Calculated properties

Q: What does PBE give for ordered TiMo0.5W1.5Al5 in P4mm, #99?
A: The density of states within about 0.4 eV of the Fermi level is 0.551 states/eV per atom.

Q: What does LDA give for Co6 Ge5 Si1 Zr1 in P6mm, #183 (remark: doubtful: the average over energy may be far from the value at the Fermi level itself, and can even change the other way)?
A: The density of states within about 0.4 eV of the Fermi level is 0.712 states/eV per atom.

Q: What does GFN1-xTB (tight binding) give for Mo1 Nb1 S8 W2 in Imm2, #44 (-3% uniaxial strain along [001]) (remark: doubtful: the average over energy may be far from the value at the Fermi level itself, and can even change the other way)?
A: The density of states within about 0.4 eV of the Fermi level is 0.362 states/eV per atom.

Q: What does r2SCAN give for Al4 Co1 Th1 in Cmcm, #63?
A: The density of states within about 0.4 eV of the Fermi level is 0.383 states/eV per atom.

Task: estimate the r2SCAN+rVV10 result for C1 Hf2 N2 Zr1 in C2/m, #12 (C2/m order).
Answer: density of states within about 0.4 eV of the Fermi level 0.233 states/eV per atom

Task: estimate the PW91 result for N7 Sb2 Sc5 in I-4m2, #119.
Answer: density of states within about 0.4 eV of the Fermi level 0.207 states/eV per atom

Task: estimate the optB88-vdW result for Cd4 Ir1 Sr1 in Pmma, #51 (+3% biaxial strain in the (001) plane, other dimensions held).
Answer: density of states within about 0.4 eV of the Fermi level 0.455 states/eV per atom

Q: What does SCAN give for Hf1 Nb1 O8 Zr2 in Pmm2, #25 (+1.5% uniaxial strain along [100]) (remark: doubtful)?
A: The density of states within about 0.4 eV of the Fermi level is 0.254 states/eV per atom.

Q: What does PBE+D3(BJ) give for Mo1 Se8 Ta1 W2 in Pmm2, #25?
A: The density of states within about 0.4 eV of the Fermi level is 0.258 states/eV per atom.

Task: estimate the PBEsol result for Ga5BN4Sb2 in P3m1.
Answer: density of states within about 0.4 eV of the Fermi level 0.128 states/eV per atom

Task: estimate the r2SCAN+rVV10 result for Zr5AsPTe4 in R3m (+2% biaxial strain in the (0001) plane).
Answer: density of states within about 0.4 eV of the Fermi level 0.341 states/eV per atom

Task: estimate the PBEsol result for O10 Ru1 V2 W1 in Pmn2_1, #31.
Answer: density of states within about 0.4 eV of the Fermi level 0.269 states/eV per atom